DFT results

Crystal, Functional, Remark, Electronic reaction energy [eV], Reaction free energy with each gas at 1 bar (200 °C) [eV], Reaction free energy with each gas at 1 bar (300 °C) [eV], Reaction free energy with each gas at 1 bar (400 °C) [eV]
reaction Mo(C6H6)2(g) + 6 O2(g) → Mo(s) + C6H6(g) + 6 CO2(g) + 3 H2(g), rev-vdW-DF2, "this method missed its lab check, putting depositions too far uphill", -25.06, -27.14, -27.50, -27.87
reaction Ru(CO)5(g) + 5/2 O2(g) → Ru(s) + 5 CO2(g), RPBE//rev-vdW-DF2, "this method missed its lab check, putting depositions too far uphill", -12.13, -12.48, -12.57, -12.67